## In-Ga-O in the amorphous phase (In:Ga at. ratio 1:1), O atom (neighbours Ga at 1.91 Å (which has 5 O), In at 2.10 Å (5 O), In at 2.12 Å (6 O)), defect-free, quenched sample 8, 1 eV broadening, energy scale calibrated to ZnO's measured peak
LAK with a full core hole on r2SCAN geometries results
remark: not checked against measurements; a learned potential made the glass
oxygen K-edge photoabsorption cross section at peak 1 of 3: 0.97 Mb
peak absorption cross section at the oxygen K edge (2nd peak out of 3): 0.68 Mb
O K-edge XAS peak height (absolute cross section, 3rd of 3 peaks): 0.60 Mb

## Ga-Zn-O in the amorphous phase (Ga:Zn at. ratio 5:1), Ga atom (with a share of the trapped electrons; neighbours O at 1.89, 1.98 and 2.00 Å; nearest metal Zn at 2.54 Å; 2.34 Å from the defect) at interstitial H (charge -1; as a hydroxyl; nearest metals Zn at 2.3 Å, Ga at 2.3 Å, Ga at 2.4 Å, Ga at 2.7 Å and Ga at 3.0 Å)
DFT-r2SCAN results
remark: not checked against measurements; a learned potential made the glass; metals trap two of the electrons; includes a lasting rearrangement of the glass; without the cell's charged background, about 0.2 eV higher per unit of positive charge; with the core hole its sign may differ
initial-state Ga 1s core-level shift (CLS) from the mean Ga binding energy in the defect-free film: -0.17 eV
initial-state Ga 1s core-level binding energy shift relative to the same atom in the defect-free structure: -0.36 eV

## the gas-phase protolysis SiH3Br + H2 → SiH4 + HBr
transition-state theory with Eckart tunneling on ωB97M-V//ωB97X-D3(BJ) results
remark: this method missed its lab check on rates
log10 k at 100 °C (high-pressure limit, k in cm³ molecule⁻¹ s⁻¹): -42.8
log10 k at 200 °C (high-pressure limit, k in cm³ molecule⁻¹ s⁻¹): -36.2
log10 k at 300 °C (high-pressure limit, k in cm³ molecule⁻¹ s⁻¹): -31.8
log10 k at 400 °C (high-pressure limit, k in cm³ molecule⁻¹ s⁻¹): -28.7

## P on Si's site with added H near the interface of Si4O5N2 on Si(001), 3.5 Å into the Si from interface 1
DFT-HSE06 results
remark: one site in one model; its depth differs with its charge
total spin magnetization in charge state +2: 0.00 μ_B

## a-ZrO$_{2}$/a-Al$_{2}$O$_{3}$ stack, O atom (bonded to 3 Al at 1.75 to 1.87 Å; 3.7 Å from the defect's centre; 1.7 Å into the amorphous Al2O3 from the interface) at an O vacancy (charge 0; 3.0 Å into the amorphous Al2O3 from the interface) in a stack
PBEsol ΔSCF on HSE06 geometries results
remark: atoms' shifts narrowly missed their lab check; one small model of the interface
ΔE$_{B}$(O 1s) relative to the same atom in the defect-free system: -0.06 eV
O 1s initial-state shift referenced to the same atom without the defect: -0.01 eV
screening part of the defect-induced O 1s core-level shift (same atom, with vs. without the defect): -0.05 eV

## gas-phase formation of Mo(OH)$_{3}$F$_{3}$ and HF from Mo(OH)$_{2}$F$_{4}$ and H$_{2}$O by protonolysis
ωB97X-D3(BJ) results
entropy change of the reaction at 298 K and 1 bar: -10.2 J/(mol K)
zero-point energy correction to the reaction enthalpy: -1.1 kJ/mol

## Sc-O acid hydrolysis TS with H$_{3}$O⁺ in water, ScCl$_{2}$(H$_{2}$O)-OSc(OH)$_{2}$(H$_{2}$O) cluster model of Sc$_{2}$O$_{3}$, 3 further explicit waters, etchant at 1 mol/L, hydrolysis; at this point: Sc-O breaks
ωB97M-V/SMD//B3LYP-D4 results
Sc-O WBO (bond to leaving group): 0.06
IAO charge on the central Sc atom: 1.20 e
q$_{IAO}$(leaving O): -0.83 e

## V_Si near the interface of HfO$_{2}$-capped SiO$_{2}$ on Si(001), 7.2 Å into the Si from interface 1, the upper (001) face of Si against SiO2, at a site bonded to 4 Si
HISS results
remark: one site in one model; a nearby site is lower; a lower state of another sort isn't counted; the defect moves or rebonds away from this site; the same calculation in HSE06 missed its lab check
0/-1 CTL with respect to the VBM of Si: 0.69 eV

## 4H-carborundum (space group P6$_{3}$mc), Ga–O defect pair (Ga$_\text{Si}$–O$_\text{i}$), 4H polytype, charge 0, spin 1/2, on the quasi-cubic site of Si, about Cs symmetry, nucleus: Si with 4 C at 1.86 to 1.89 Å, 4.46 Å from the atom with the most spin, mean of 2 alike
DFT-HSE06 results
N↑ − N↓ in the atom's Voronoi cell: 0.008 electrons
PAW-sphere s spin population of the atom: 0.001 electrons
integrated p spin density inside the atomic PAW sphere: 0.004 electrons
d-projected spin magnetization within the atom's PAW sphere: 0.001 electrons

## HfO2 (space group Pca21), C on O's site next to N on O's site, charge 0, spin 1/2, on the O site with 4 Hf at a mean 2.18 Å and the O site with 4 Hf at a mean 2.18 Å, about C1 symmetry
PBEsol on HSE06 geometries results
remark: the electron may be partly the host's own
net spin magnetization summed over all C sites: 0.49 electrons
net spin magnetization summed over all Hf sites: 0.19 electrons
net spin magnetization summed over all N sites: 0.16 electrons
net spin magnetization summed over all O sites: 0.17 electrons

## non-crystalline In–Ga–Zn oxide with [In]:[Ga]:[Zn] = 3:1:1, O atom (bonded to 1 In, 1 Ga and 2 Zn; 3.43 Å from the defect) at interstitial H (charge +1; as a hydroxyl; nearest metals Ga at 2.4 Å, Zn at 2.4 Å, Zn at 2.7 Å, In at 3.0 Å and In at 3.2 Å)
LAK on r2SCAN geometries results
remark: such values missed their lab check; a learned potential made the glass
¹⁷O QCC (C_Q): -1.80 MHz

## hydrolysis of the Si–O bond in the SiO$_{2}$ cluster model Si(OH)$_{2}$F-OSi(OH)$_{3}$ by H2O in aqueous solution, no further explicit waters, etchant at 1 mol/L, associative path
ωB97M-V/SMD//B3LYP-D4 results
remark: this method missed its lab check
E$_{elec}$(RC) rel. to isolated reactants: -33.8 kJ/mol
electronic energy of TS1 (Si–O bond formation) relative to the isolated reactants: -2.7 kJ/mol
E$_{elec}$ rel. to isolated reactants (INT, adduct): -5.6 kJ/mol
E$_{elec}$(TS2, Si–O breaking and H transfer) − E$_{elec}$(separated reactants): 88.4 kJ/mol
relative electronic energy of the product complex (separated reactants set to zero): -13.9 kJ/mol